Simulation summary

At the r2SCAN level, grain-boundary Mg in fcc Al (Σ19 symmetric tilt, (331) plane, [1-10] axis) (substituting for Al 1.3 Å from the boundary plane, one solute atom per 0.87 nm²) (remark: this method missed its lab check) shows an E_seg relative to a substitutional site in bulk Al (negative if bound) of 0.11 eV.